Computed values

When a (001) slab of YGaF₆ in Fm-3m (thickness t = 4.1 Å) is calculated with DFT-HSE06, the calculated E_gap is 6.4 eV.
We ran PBEsol+DMFT on LiRuO₃ in Pnma and found that its calculated E_gap is 0.0 eV.
When BaAl₂Se₂Te₂ in Cccm is calculated with DFT-HSE06, the calculated E_gap is 2.9 eV.
We ran DFT-HSE06 on a (100) slab of D023 MgAg₃ (thickness t = 10.2 Å) and found that its calculated E_gap is 0.0 eV.
When ZnAc₂O₄ in I4/mmm is calculated with DFT-HSE06, the calculated E_gap is 2.4 eV.
We ran HISS on Cs₄RuO₄ in C2/m and found that its calculated E_gap is 2.7 eV.
When a two-dimensional structure of NiV₂F₁₂ in P-1 (1-layer-thick film) is calculated with LDA+U, the calculated E_gap is 2.5 eV.
We ran DFT-HSE06 on the (110) surface of MnAgAl2 in P4/mmm (5.9 Å film) and found that its calculated E_gap is 0.0 eV.
We ran DFT-PBEsol on the (11-20) surface of In2GaN3 in P-3m1 (9.6 Å film) and found that its calculated E_gap is 0.0 eV.
When bulk CaI2 (P-3m1) is measured, the band gap is 6.0 eV. When a sheet of CaI2 in R-3m (4 layers) is calculated with HSE06+D3, the calculated E_gap is 4.8 eV.
We ran HISS+SOC on the (0001) surface of Rh2Pd in P-3m1 (13.2 Å film) and found that its calculated E_gap is 0.0 eV.
When In₄AlGa₃N₂As₆ in Cm is calculated with DFT-HSE06, the calculated E_gap is 0.0 eV.
When LiYI₄ in P2/m is calculated with HSE06+D3, the calculated E_gap is 3.2 eV.
We ran DFT-HSE06 on CaPbCu₂As₂F₂ in Imma and found that its calculated E_gap is 0.0 eV.
We ran DFT-HSE06 on a (010) slab of AuAgBiSe₃ in P2₁/m (thickness t = 6.1 Å) and found that its calculated E_gap is 0.0 eV.
When Si₂PN in P2/m is calculated with DFT-HSE06, the calculated E_gap is 0.8 eV.
We ran DFT-PBEsol on Mg3Pd2Au4Zn3 in Imm2 and found that its calculated E_gap is 0.0 eV.
In the lab, SnO2 (P42/mnm) shows a band gap of 3.5 eV (n-type electrode). We ran HSEsol on a (101) slab of rutile SnO₂ (thickness t = 13.3 Å) and found that its calculated E_gap is 2.2 eV.
We ran DFT-HSE06 on Au₅Cu₄ in I4/mmm and found that its calculated E_gap is 0.0 eV.
When a sheet of TlCuS in P4/nmm (1 layer) is calculated with r²SCAN+SOC, the calculated E_gap is 0.9 eV.
We ran HSEsol on Li₂TlMnBr₆ in P-1 and found that its calculated E_gap is 0.7 eV.
When WIr3 in Pmmn is calculated with DFT-HSE06, the calculated E_gap is 0.0 eV.
We ran EV93 on a (010) slab of Rh₃Zn₂Al in Cmmm (thickness t = 12.6 Å) and found that its calculated E_gap is 0.0 eV.
We ran DFT-HSE06 on BaCaTiSe₄ in P2₁/m and found that its calculated E_gap is 2.5 eV.